{"formula": "Mg4Pd15Cu", "sg": "P4/mmm", "xc": "r2SCAN", "g(EF) [per eV per atom]": 0.97}
{"formula": "La2IBr2", "sg": "C2/m", "xc": "r2SCAN+rVV10", "g(EF) [per eV per atom]": 0.42}
{"formula": "Rh2Ir3Pt2", "sg": "Cmmm", "xc": "r2SCAN", "g(EF) [per eV per atom]": 1.14}
{"formula": "La2MgZn4Si3", "sg": "P-4m2", "xc": "r2SCAN", "g(EF) [per eV per atom]": 0.21}
{"formula": "Ni15Zn4Al", "sg": "P4/mmm", "xc": "r2SCAN", "g(EF) [per eV per atom]": 0.63}
{"formula": "Mg2Ru5SiB2", "sg": "P4/mbm", "xc": "r2SCAN", "g(EF) [per eV per atom]": 0.67}
{"formula": "ZrFeGe3", "sg": "Pbcm", "xc": "r2SCAN", "g(EF) [per eV per atom]": 0.26}
{"formula": "β-NiZn", "sg": "Pm-3m", "xc": "r2SCAN", "g(EF) [per eV per atom]": 0.39}